Q: What does PBEsol give for GaB2As3 (P3m1)?
A: The bulk modulus is 104 GPa.